* tetragonal Al3AgAs2Se2 (space group P-4m2), antisite Se on the As sublattice: r²SCAN with HSE06 band edges trap level E_t − E_v (+1/0) 2.03 eV, trap depth E_c − E_t (+1/0) 0.03 eV